Ni2B (I4/mcm), Na substituting for Ni, 1 in 16
functional: PBEsol+DMFT
largest lasting moment of a d shell in the paramagnet: 0.084 μB
largest instantaneous moment of a d shell: 1.041 μB

RuTiBa2O6 (I4/mmm), V_Ba^{0}, 30-atom supercell
functional: PBEsol+DMFT
largest lasting moment of a d shell in the paramagnet: 2.332 μB
largest instantaneous moment of a d shell: 2.657 μB

Sn5AlMn6Zr (P-6m2)
functional: PBEsol+DMFT
largest lasting moment of a d shell in the paramagnet: 2.951 μB
largest instantaneous moment of a d shell: 3.267 μB

VHf2N3(10-10) slab (P-3m1), 10.8 Å thick
functional: PBEsol+DMFT
largest lasting moment of a d shell in the paramagnet: 0.779 μB
largest instantaneous moment of a d shell: 1.930 μB
mass enhancement of the quasiparticles: 1.346

Rh2MnMg (P4/mmm), Cr_Mn, 1 of 8 replaced
functional: PBEsol+DMFT
largest lasting moment of a d shell in the paramagnet: 3.760 μB
largest instantaneous moment of a d shell: 3.896 μB

Cu2PtMn (P4/mmm)
functional: PBEsol+DMFT
largest lasting moment of a d shell in the paramagnet: 3.854 μB
largest instantaneous moment of a d shell: 3.951 μB

CoCr7 (Im-3m), widely separated impurity pair
functional: PBEsol+DMFT
largest lasting moment of a d shell in the paramagnet: 0.961 μB
largest instantaneous moment of a d shell: 2.133 μB

SnMn(10-11) slab (P6/mmm), 7.4 Å thick
functional: PBEsol+DMFT
largest lasting moment of a d shell in the paramagnet: 3.729 μB
largest instantaneous moment of a d shell: 3.833 μB

Co5Zr4Sc(101) slab (P4/mmm), 9.2 Å thick
functional: PBEsol+DMFT
largest lasting moment of a d shell in the paramagnet: 0.802 μB
largest instantaneous moment of a d shell: 1.570 μB
mass enhancement of the quasiparticles: 1.942

W2Ti (I4/mmm)
functional: PBEsol+DMFT
largest lasting moment of a d shell in the paramagnet: 0.095 μB
largest instantaneous moment of a d shell: 1.596 μB
mass enhancement of the quasiparticles: 1.046

Ga2Mn2Si, film with its surfaces parallel to the (0001) planes, slab thickness of about 10 Å, indexed in the ordered cell, Ga atoms nearest the surface replaced with Al
functional: PBEsol+DMFT
largest lasting moment of a d shell in the paramagnet: 2.759 μB
largest instantaneous moment of a d shell: 3.095 μB

Ni4PdFe(100) slab (C2/m), 7.5 Å thick
functional: PBEsol+DMFT
largest lasting moment of a d shell in the paramagnet: 2.626 μB
largest instantaneous moment of a d shell: 2.812 μB

FeOsAl4 (Pmc21)
functional: PBEsol+DMFT
largest lasting moment of a d shell in the paramagnet: 0.485 μB
largest instantaneous moment of a d shell: 1.734 μB
mass enhancement of the quasiparticles: 1.447

MnWO4 (Cmcm), neutral O interstitial, 36-atom cell
functional: PBEsol+DMFT
remark: not the ground state
largest lasting moment of a d shell in the paramagnet: 4.831 μB
largest instantaneous moment of a d shell: 4.849 μB

HfTiS4 (P21/m), neutral S vacancy (next to 3 Ti), 36-atom cell
functional: PBEsol+DMFT
remark: doubtful: differences from other cells or methods may come from unequal k-meshes, smearings or other settings
largest lasting moment of a d shell in the paramagnet: 0.464 μB
largest instantaneous moment of a d shell: 1.484 μB

MnCs3O3 (P1)
functional: PBEsol+DMFT
largest lasting moment of a d shell in the paramagnet: 3.842 μB
largest instantaneous moment of a d shell: 3.936 μB